DFT results

Within r2SCAN, Sr2SnO2SeS (Cm) is found to have a mean electron effective mass of 0.33 electron masses.
monoclinic Sr2InBiO6 (strontium indium bismuth oxide) (C2/m) was studied in PBEsol, where its mean electron effective mass equals 0.42 electron masses.
Within PBEsol+D3(BJ), SrB2C2 (I4/mcm) (remark: doubtful: the gap is so narrow that the bands may be inverted) is found to have a mean electron effective mass of 0.68 electron masses.
BaAs2Sb (C2/m) was studied in HLE17, where its mean electron effective mass equals 0.38 electron masses.
Within r²SCAN-L, tetragonal MgCaTe2 (magnesium calcium telluride) (P4/mmm) is found to have a mean electron effective mass of 0.23 electron masses.
Within LDA, cubic Cd4SiGeO8 (F-43m) is found to have a mean electron effective mass of 0.22 electron masses.
monoclinic LuScO4 (lutetium scandium oxide) (Cm) was studied in TM (remark: doubtful), where its mean electron effective mass equals 1.62 electron masses.
Cs4Li4Te3S (I4mm) was studied in r2SCAN (remark: doubtful), where its mean electron effective mass equals 0.74 electron masses.
Within PBEsol, LuScIn2N4 (R-3m) is found to have a mean electron effective mass of 0.19 electron masses.
BaSr5S2Se4 (C2/m) was studied in r2SCAN (remark: doubtful), where its mean electron effective mass equals 0.41 electron masses.
rhombohedral perovskite potassium metaniobate was studied in r2SCAN (remark: doubtful), where its mean electron effective mass equals 0.78 electron masses.
AgCuSc2S4 (I-42m) was studied in PBEsol, where its mean electron effective mass equals 1.34 electron masses.